- W₂CoNi(110) slab (Pmmm), 8.7 Å film: PBE surface energy per unit area 2.66 J/m2
- fluorite-type cobalt disilicide(111) slab (Fm3̄m), 12.3 Å film: PBEsol surface energy per unit area 1.74 J/m2
- Pb4S3Te (C2/m): PBE lattice parameter a 14.43 Å, lattice parameter b 4.345 Å, lattice constant c 7.520 Å, density 7.528 g/cc, mean nearest-neighbor separation 3.038 Å, ∠(a, c) of the conventional cell 99.89 deg
- HgZnSe2 (R3m), In substituting for Hg, under -1% of biaxial strain in the (0001) plane ({111} on the underlying cubic axes), 1 in 7: PW91 (remark: doubtful) ΔE_sub -0.06 eV
- GaAl₄P₅(112̄0) slab (R3m), 5.8 Å film: PBEsol surface energy per unit area 1.03 J/m2
- HfWO₄(001) slab (P2₁/c), 5.1 Å film: PBE E_vac − E_VBM 4.33 eV
- Ta6S6AsSe5 (Cm), far pair: PBE+D3(BJ) density of states N(E) averaged over approximately E_F ± 0.4 eV 0.669 states/eV per atom, pair binding energy (negative = bound) -0.034 eV
- HfTa₂C₃ (P2/m), niobium dopant on a tantalum site (NbTa) (site 2 of 3), 25% Nb: r2SCAN density of states N(E) averaged over approximately E_F ± 0.4 eV 0.272 states/eV per atom
- dhcp Al (P63/mmc), (0001) surface, 7.1 Å film: EAM (force field) surface energy per unit area 0.86 J/m2 [expt.: Al (fcc, Fm-3m): mean surface energy 1.169 J/m² (polycrystal, ultrasonic measurement)]
- Ca4InBi (P4mm), Na substituting for Ca (next to 1 Bi, 8 Ca and 4 In), 1 in 16: PBE lattice parameter a 4.910 Å, lattice constant c 8.528 Å, average distance from the dopant site to its 13 nearest neighbors 3.841 Å, relative change in mean atomic volume 0.234 %
- PtPdTe₄ (P2₁/c), neutral vacant platinum site (VPt), 24-atom cell, from the pure elements: PET-MAD-S 1.6 (machine-learned potential) E_f 0.40 eV
- orthorhombic perovskite strontium zirconium trioxide(100) slab (Pnma), 5.9 Å film: PBE E_vac − E_VBM 5.02 eV
- LiCuGa₂S₄ (I4̄2m): LDA calculated largest gap near E_F 1.194 eV, calculated energy gap between occupied and unoccupied states 1.194 eV
- WSSe, Bi substituting for Se in a sheet, 25% Bi: PBEsol (remark: doubtful: the moment doesn't fit the electron count, so bands are partly filled on this k-mesh) net spin magnetisation per cell 0.750 μB, maximum local spin moment 0.081 μB
- Si₂CGe(112̄0) slab (P3m1), 6.8 Å film: PET-OMat-S (machine-learned potential) surface energy per unit area 0.36 J/m2
- YCuAs₂ (P4/nmm), gallium dopant on an arsenic site (GaAs) (4-fold site), 1 in 16: PBE lattice parameter a 3.953 Å, lattice constant c 9.732 Å, average distance from the dopant site to its 4 nearest neighbors 2.477 Å, relative change in mean atomic volume 0.310 %
- aluminium antimonide (R3̄m), 2D sheet, 2 layers: PBE+D3(BJ) density of states N(E) averaged over approximately E_F ± 0.2 eV 0.455 states/eV per atom
- NaLiTaNbO₆ (R3): PBE0@PBE calculated band gap E_g 6.87 eV
- magnesium metasilicate(100) slab (C2/m), 10.4 Å film: MACE-MPA-0 (machine-learned potential) surface energy per unit area 0.86 J/m2
- SnSi2CGe2 (Imm2), (100) surface, 7.2 Å film: PBEsol surface energy per unit area 0.83 J/m2
- Sr₂TiRuO₆ (P4/mmm): PBE calculated band gap E_g 0.00 eV
- RuNiSi₂ (Pmn2₁): PET-OMat-S (machine-learned potential) bulk modulus B 190 GPa
- W₃MoSe₈ (Pmm2), bromine dopant on a selenium site (BrSe) (site 4 of 4), 6.25% Br: PBE+D3(BJ) (remark: doubtful) net spin magnetisation per cell 0.218 μB, maximum local spin moment 0.110 μB
- GeSi₂C₂Sn(010) slab (Cm), 6.9 Å film: PBE E_vac − E_VBM 4.70 eV
- LiSbSe2, Bi substituting for Se (6-fold site) in a sheet, 1 in 16: PBEsol (remark: doubtful) ΔE_sub 2.08 eV
- HfTiBN (R3m): PBE heat of formation -1.11 eV per atom
- In₄AlP₃As₂ (R3m): PET-OMat-S (machine-learned potential) heat of formation -0.27 eV per atom
- Cd4Se3S (P-43m), As substituting for S, 1 in 4: PBE calculated largest gap near E_F 0.390 eV, calculated energy gap between occupied and unoccupied states 0.000 eV
- SnHfO₃ (R3̄): HSE06@PBE calculated band gap E_g 2.99 eV
- K2RbBi (Fm-3m): PBE+D3 heat of formation -0.39 eV per atom
- TaNb₂C₃(001) slab (Immm), 14.3 Å film: PBE vacuum work function 3.83 eV
- Ge₂STe(010) slab (Cm), 8.0 Å film: PBEsol surface energy per unit area 0.30 J/m2